Simulation summary

V5Se4 (I4/m), Au substituting for V (12-fold site), 1 in 15
functional: r²SCAN
density of states within about 0.4 eV of the Fermi level: 0.777 states/eV per atom

Ag1 Pt5 (P4/mmm, no. 123)
functional: r²SCAN
lattice constant a: 2.781 Å
lattice constant c: 12.09 Å
density: 19.25 g/cm³
mean distance to the nearest neighbour: 2.780 Å
shortest distance between two atoms: 2.779 Å

Cu3Au-type PdCu3, Ta_Cu, on 1 of 24 sublattice sites
functional: GGA-PBEsol
substitution energy: -0.41 eV

BiCrO3 (Pnma), Sb substituting for Bi, 1 in 8
functional: DD-r²SCANH
remark: not the ground state; doubtful: the cells may differ in a second way, such as a distortion that only some of them made, so their differences needn't come from the stated change
calculated widest gap near the Fermi level: 2.726 eV
calculated gap between filled and empty levels: 2.726 eV
observed: undoped BiCrO3 (C2/c): band gap 2.7 eV (approximate value)

Ru3GaAl2 (Cmmm), neutral Ru vacancy (next to 6 Al and 2 Ga), 24-atom cell
functional: HSE
density of states within about 0.4 eV of the Fermi level: 0.512 states/eV per atom

Cu2 Pt1 Ru1 Zn1 (C2, no. 5)
functional: r²SCAN+SOC
remark: doubtful: it includes the strain energy of another functional's geometry
energy of mixing from Cu3PtZn and Ru3PtZn in the C2/c structure: 129.0 meV/atom

TaGe2 (P3212), Co substituting for Ge, 1 in 18
functional: optB86b-vdW
remark: doubtful: it includes the strain energy of another functional's geometry
substitution energy: 0.64 eV

Ruddlesden-Popper Ba2ZrO4 (I4/mmm), Hf substituting for Ba, 1 in 10
functional: optB88-vdW
remark: doubtful: the moment doesn't fit the electron count, so bands are partly filled on this k-mesh
net spin moment of the cell: 0.978 μB
largest spin moment on one atom: 0.121 μB

Ni6Cu5Al (Immm)
functional: BLYP
calculated band gap: 0.00 eV

Al4 Cu1 Rh5(1 1 0) surface (P4/mmm, no. 123), film thickness 6.3 Å
functional: HISS
calculated band gap: 0.00 eV

C1 Ge1 Si3(11-20) surface (R-3m, no. 166), film thickness 3.6 Å
functional: LDA
calculated band gap: 0.00 eV

Bi5 Sb1 Se2 Te7 (Cm, no. 8), isolated sheet, 1-layer slab
functional: rVV10
formation energy: -0.16 eV/atom

Co1 Ga1 Mn1 Nb1(1 1 0) surface (F-43m, no. 216), film thickness 4.2 Å
functional: HSE
largest spin moment on one atom: 3.699 μB

Li2TlI2Cl (I-42m)
functional: HSE
calculated band gap: 3.67 eV

Ni4 Rh1 Sc1 (F-43m, no. 216), Co_Ni, on 1 of 16 sublattice sites
functional: GGA-PBEsol
lattice constant a: 6.654 Å
mean distance from the doped site to its 6 nearest neighbours: 2.341 Å
change in volume per atom: 0.163 %

CaMgNi2In4 (Amm2), Zr substituting for Ca, 1 in 4
functional: r²SCAN+rVV10
substitution energy: 0.38 eV